Calculated properties

| compound | case | method | remark | lattice constant a [Å] | lattice constant c [Å] |
|---|---|---|---|---|---|
| planar-constrained layered hexagonal phase of AlN with 2.08% of the cations replaced by Si and 2.08% of the anions by C | stress-free, one quasi-random Al47SiCN47 cell | DFT-LDA | not checked against measurements | 3.274 | 4.111 |
| wurtzite GaN with Zn on 25% of the cation sites and Ge on 25% of the cation sites | stress-free, one quasi-random Ga24Zn12Ge12N48 cell | HSE06 hybrid DFT | not checked against measurements | 3.192 | 5.188 |